HISS run on IGZO [P2/m, No. 10], W atom occupying an In lattice site, with its cations ordered, on the In site with 6 O neighbours at a mean 2.19 Å, net spin 0 μB at charge +3 and 1 μB at charge +2 finished: mass-weighted displacement ΔQ between the charge states (+3/+2) = 6.91 amu^½ Å, largest displacement of an atom between the charge states (+3/+2) = 0.48 Å
r²SCAN run on Al [Fm-3m], under a constant hydrostatic tension of 2 GPa, in tension along [111], other stresses relaxed, stress and strain counted from the hydrostatic state (remark: past the first instability in r2SCAN) finished: true tensile stress (at 17.5% tensile strain) = 10.2 GPa, true tensile stress (at 20% tensile strain) = 10.4 GPa, true tensile stress (at 22.5% tensile strain) = 10.5 GPa, true tensile stress (at 25% tensile strain) = 10.4 GPa, true tensile stress (at 27.5% tensile strain) = 10.1 GPa